## ilmenite modification of RbNbO$_3$, fully relaxed, space group R-3
r²SCAN+rVV10 results
remark: not checked against measurements; the ilmenite-type cell's phonons weren't tested
average Rb bond length: 2.897 Å
effective number of nearest neighbors around Rb: 7.4
average Nb bond length: 1.982 Å
effective number of nearest neighbors around Nb: 5.6